crystal  symmetry  case  method  remark  result
intermetallic SrZn₂Al₅  No. 71  (010) facet, slab thickness = 14.6 Å  vdW-DF3-opt2  doubtful: it includes the strain energy of another functional's geometry  E_surf 0.97 J m⁻²
Ta2PtAl3  R-3m  neutral Ta vacancy, 24-atom cell  r2SCAN meta-GGA  -  average outward movement of the atoms coordinating the defect site 0.013 Å; displacement d_max of the most displaced host atom 0.067 Å
Hf3ZrS7Se  Pm  neutral S vacancy (site 1 of 7), 24-atom cell  r2SCAN+D3(BJ)  -  computed widest band gap in the vicinity of the Fermi level 0.280 eV; computed HOMO-LUMO gap 0.000 eV
Hf2Pt3S7Se3  -  neutral Pt-on-Hf antisite (next to 1 S and 5 Se) in a sheet, 30-atom cell, from the pure elements  MACE-MPA-0 (machine-learned potential)  doubtful  energy of formation 3.17 eV
MgAuSb (magnesium gold antimonide)  No. 119  neutral vacancy on the Mg sublattice (V(Mg)), -2% biaxial strain in the (001) plane, 24-atom supercell  DFT (PBEsol)  -  mean density of states in a window of roughly ±0.4 eV centred on E_F 0.176 states/eV per atom
tetrataenite (NiFe)  -  (110) facet, slab thickness = 7.0 Å  WC  -  mean density of states in a window of roughly ±0.2 eV centred on E_F 1.038 states/eV per atom; spin polarisation near the Fermi level -67.83 %; maximum site-projected spin moment 2.943 μB
TaZr₂Se₅Te  No. 8  -  vdW-DF3-opt1  -  atomic volume 24.4 Å³ per atom
V₂MoB₄ (vanadium molybdenum boride)  No. 71  Ga-on-B substitution (Ga(B)) (9-fold site), 1 out of 20  r2SCAN meta-GGA  -  cell length a 3.052 Å; length of lattice vector b 3.112 Å; cell parameter along the c axis 13.45 Å; average nearest-neighbor distance at the 2-coordinate dopant site 2.020 Å; relative change in volume per atom 3.228 %